{"compound": "triniobium octabromide", "system": "neutral bromine-site vacancy (site 3 of 4) in a sheet, supercell size: 33 atoms", "method": "DFT (PBEsol)", "remark": "doubtful", "work function [eV]": 4.41}
{"compound": "CaIr2Sn2", "space_group": "P4/nmm", "system": "(110) surface, 6.5 Å film", "method": "DFT (PBEsol)", "work function [eV]": 3.79}
{"compound": "rhombohedral CrSb3S8", "space_group": "R-3m", "system": "isolated sheet, 1 monolayer", "method": "rev-vdW-DF2", "work function [eV]": 5.50}
{"compound": "monoclinic Y6N5F (010)", "space_group": "C2/m", "system": "15.5 Å thick film", "method": "HSE12s", "work function [eV]": 2.99}